First-principles data

FeCo₆Ge [P-6m2]
functional: r²SCAN
interband part of Im ε(ω) at a photon energy of 3 eV: 14
interband part of Im ε(ω) at a photon energy of 5 eV: 6.3

ZrNbCr₄ [F-43m]
functional: r²SCAN
interband part of Im ε(ω) at a photon energy of 3 eV: 24
interband part of Im ε(ω) at a photon energy of 5 eV: 12

Pd2GaTe3 [P-3m1]
functional: r2SCAN+rVV10
interband part of Im ε(ω) at a photon energy of 3 eV: 9.8
interband part of Im ε(ω) at a photon energy of 5 eV: 4.4

La₂N [P-3m1]
functional: r2SCAN+rVV10
interband part of Im ε(ω) at a photon energy of 3 eV: 4.0
interband part of Im ε(ω) at a photon energy of 5 eV: 6.0

TiPdPtCu [F-43m]
functional: r²SCAN
interband part of Im ε(ω) at a photon energy of 3 eV: 16
interband part of Im ε(ω) at a photon energy of 5 eV: 9.1

Y₂Nb₂Ge₂C [I4/mmm]
functional: r²SCAN
interband part of Im ε(ω) at a photon energy of 3 eV: 14
interband part of Im ε(ω) at a photon energy of 5 eV: 8.5

Zr2CrZn [P4/mmm]
functional: r²SCAN
interband part of Im ε(ω) at a photon energy of 0.5 eV: 32
interband part of Im ε(ω) at a photon energy of 0.75 eV: 36
interband part of Im ε(ω) at a photon energy of 1 eV: 30
interband part of Im ε(ω) at a photon energy of 1.25 eV: 29
interband part of Im ε(ω) at a photon energy of 1.5 eV: 25
interband part of Im ε(ω) at a photon energy of 2 eV: 22

ZrPdIn2 [Cmcm]
functional: r²SCAN
interband part of Im ε(ω) at a photon energy of 3 eV: 14
interband part of Im ε(ω) at a photon energy of 5 eV: 9.6

ordered SrPd₂Sn₀.₅Ge₁.₅ [P-4m2]
functional: r²SCAN
interband part of Im ε(ω) at a photon energy of 3 eV: 4.3
interband part of Im ε(ω) at a photon energy of 5 eV: 7.3

Cu₁₂Al₃Ge [P4/mmm]
functional: r²SCAN
interband part of Im ε(ω) at a photon energy of 3 eV: 10
interband part of Im ε(ω) at a photon energy of 5 eV: 6.8

Pt3Zn2Ga [P-3m1]
functional: r²SCAN
interband part of Im ε(ω) at a photon energy of 3 eV: 8.2
interband part of Im ε(ω) at a photon energy of 5 eV: 5.9

La2TaIr4Ge3 [P-4m2]
functional: r²SCAN
interband part of Im ε(ω) at a photon energy of 0.5 eV: 52
interband part of Im ε(ω) at a photon energy of 0.75 eV: 33
interband part of Im ε(ω) at a photon energy of 1 eV: 28
interband part of Im ε(ω) at a photon energy of 1.25 eV: 20
interband part of Im ε(ω) at a photon energy of 1.5 eV: 18
interband part of Im ε(ω) at a photon energy of 2 eV: 14

Mg5In2Al [I4/mmm]
functional: r²SCAN
interband part of Im ε(ω) at a photon energy of 0.5 eV: 111
interband part of Im ε(ω) at a photon energy of 0.75 eV: 64
interband part of Im ε(ω) at a photon energy of 1 eV: 33
interband part of Im ε(ω) at a photon energy of 1.25 eV: 47
interband part of Im ε(ω) at a photon energy of 1.5 eV: 46
interband part of Im ε(ω) at a photon energy of 2 eV: 19

Sr2PdCuAs4 [Amm2]
functional: r²SCAN
interband part of Im ε(ω) at a photon energy of 0.5 eV: 36
interband part of Im ε(ω) at a photon energy of 0.75 eV: 32
interband part of Im ε(ω) at a photon energy of 1 eV: 19
interband part of Im ε(ω) at a photon energy of 1.25 eV: 12
interband part of Im ε(ω) at a photon energy of 1.5 eV: 8.7
interband part of Im ε(ω) at a photon energy of 2 eV: 7.1

BaAuAs [P63/mmc]
functional: r2SCAN+rVV10
interband part of Im ε(ω) at a photon energy of 0.5 eV: 10
interband part of Im ε(ω) at a photon energy of 0.75 eV: 11
interband part of Im ε(ω) at a photon energy of 1 eV: 9.9
interband part of Im ε(ω) at a photon energy of 1.25 eV: 6.9
interband part of Im ε(ω) at a photon energy of 1.5 eV: 7.9
interband part of Im ε(ω) at a photon energy of 2 eV: 12

BiO₂ [I4/m]
functional: r²SCAN
interband part of Im ε(ω) at a photon energy of 0.5 eV: 20
interband part of Im ε(ω) at a photon energy of 0.75 eV: 3.7
interband part of Im ε(ω) at a photon energy of 1 eV: 0.99
interband part of Im ε(ω) at a photon energy of 1.25 eV: 0.48
interband part of Im ε(ω) at a photon energy of 1.5 eV: 0.15
interband part of Im ε(ω) at a photon energy of 2 eV: 0.59

ordered Sc₁.₅In₀.₅N [P6₃/mmc]
functional: r²SCAN
interband part of Im ε(ω) at a photon energy of 0.5 eV: 19
interband part of Im ε(ω) at a photon energy of 0.75 eV: 11
interband part of Im ε(ω) at a photon energy of 1 eV: 17
interband part of Im ε(ω) at a photon energy of 1.25 eV: 14
interband part of Im ε(ω) at a photon energy of 1.5 eV: 14
interband part of Im ε(ω) at a photon energy of 2 eV: 14

CoIrZnAl [F-43m]
functional: r²SCAN
interband part of Im ε(ω) at a photon energy of 0.5 eV: 25
interband part of Im ε(ω) at a photon energy of 0.75 eV: 29
interband part of Im ε(ω) at a photon energy of 1 eV: 29
interband part of Im ε(ω) at a photon energy of 1.25 eV: 30
interband part of Im ε(ω) at a photon energy of 1.5 eV: 36
interband part of Im ε(ω) at a photon energy of 2 eV: 24

In₄Se₃S₂ [C2/m]
functional: r2SCAN+rVV10
interband part of Im ε(ω) at a photon energy of 0.5 eV: 17
interband part of Im ε(ω) at a photon energy of 0.75 eV: 14
interband part of Im ε(ω) at a photon energy of 1 eV: 8.6
interband part of Im ε(ω) at a photon energy of 1.25 eV: 8.2
interband part of Im ε(ω) at a photon energy of 1.5 eV: 3.9
interband part of Im ε(ω) at a photon energy of 2 eV: 1.9

SrPdCuGa [R3m]
functional: r²SCAN
interband part of Im ε(ω) at a photon energy of 3 eV: 4.6
interband part of Im ε(ω) at a photon energy of 5 eV: 4.7

MgCoNiSn [F-43m]
functional: r²SCAN
interband part of Im ε(ω) at a photon energy of 0.5 eV: 15
interband part of Im ε(ω) at a photon energy of 0.75 eV: 11
interband part of Im ε(ω) at a photon energy of 1 eV: 5.8
interband part of Im ε(ω) at a photon energy of 1.25 eV: 8.1
interband part of Im ε(ω) at a photon energy of 1.5 eV: 11
interband part of Im ε(ω) at a photon energy of 2 eV: 14

FeAlSi [I4mm]
functional: r²SCAN
interband part of Im ε(ω) at a photon energy of 3 eV: 21
interband part of Im ε(ω) at a photon energy of 5 eV: 19

Mg2Ir2PdZn5 [P4/mbm]
functional: r²SCAN
interband part of Im ε(ω) at a photon energy of 0.5 eV: 93
interband part of Im ε(ω) at a photon energy of 0.75 eV: 60
interband part of Im ε(ω) at a photon energy of 1 eV: 33
interband part of Im ε(ω) at a photon energy of 1.25 eV: 27
interband part of Im ε(ω) at a photon energy of 1.5 eV: 20
interband part of Im ε(ω) at a photon energy of 2 eV: 12

Ba₂FeCmO₆ [Fm-3m]
functional: r2SCAN+U
interband part of Im ε(ω) at a photon energy of 3 eV: 1.4
interband part of Im ε(ω) at a photon energy of 5 eV: 1.4